Simulation summary

Task: estimate the DFT-r2SCAN result for tetragonal PdPt4Sb2 [#123].
Answer: absorption of a small sphere in water (400 to 700 nm) 12 μm²/μm³ and absorption of a small sphere in water (700 to 1350 nm) 5.2 μm²/μm³

Task: estimate the DFT-r2SCAN result for tetragonal B2GeNi5 [#140].
Answer: absorption of a small sphere in water (400 to 700 nm) 21 μm²/μm³ and absorption of a small sphere in water (700 to 1350 nm) 5.2 μm²/μm³

Task: estimate the DFT-r2SCAN result for hexagonal GeHf [#194].
Answer: absorption of a small sphere in water (400 to 700 nm) 13 μm²/μm³ and absorption of a small sphere in water (700 to 1350 nm) 5.6 μm²/μm³

Task: estimate the DFT-r2SCAN result for monoclinic PtRh3Sn4 [#6].
Answer: absorption of a small sphere in water (400 to 700 nm) 17 μm²/μm³ and absorption of a small sphere in water (700 to 1350 nm) 4.7 μm²/μm³

Q: What does DFT-r2SCAN give for hexagonal LaNiP [#194]?
A: The absorption of a small sphere in water (400 to 700 nm) is 16 μm²/μm³ and the absorption of a small sphere in water (700 to 1350 nm) is 6.4 μm²/μm³.

Q: What does DFT-r2SCAN give for tetragonal Au3Ga4InSr2 [#115]?
A: The absorption of a small sphere in water (400 to 700 nm) is 22 μm²/μm³ and the absorption of a small sphere in water (700 to 1350 nm) is 5.7 μm²/μm³.

Q: What does DFT-r2SCAN give for tetragonal IrPt2Rh [#119]?
A: The absorption of a small sphere in water (400 to 700 nm) is 7.5 μm²/μm³ and the absorption of a small sphere in water (700 to 1350 nm) is 1.5 μm²/μm³.

Task: estimate the DFT-r2SCAN result for Ca2NiP [Amm2].
Answer: absorption of a small sphere in water (400 to 700 nm) 23 μm²/μm³ and absorption of a small sphere in water (700 to 1350 nm) 7.3 μm²/μm³

Task: estimate the DFT-r2SCAN result for orthorhombic Au7Cu2Pd2 [#71].
Answer: absorption of a small sphere in water (400 to 700 nm) 23 μm²/μm³ and absorption of a small sphere in water (700 to 1350 nm) 5.6 μm²/μm³

Task: estimate the DFT-r2SCAN result for orthorhombic MnPd4Pt [#65].
Answer: absorption of a small sphere in water (400 to 700 nm) 14 μm²/μm³ and absorption of a small sphere in water (700 to 1350 nm) 3.6 μm²/μm³

Q: What does DFT-r2SCAN give for tetragonal CaIn2Ir4Sn4 [#121]?
A: The absorption of a small sphere in water (400 to 700 nm) is 7.1 μm²/μm³ and the absorption of a small sphere in water (700 to 1350 nm) is 2.4 μm²/μm³.

Q: What does DFT-r2SCAN give for trigonal CNbPTi [#164]?
A: The absorption of a small sphere in water (400 to 700 nm) is 12 μm²/μm³ and the absorption of a small sphere in water (700 to 1350 nm) is 4.7 μm²/μm³.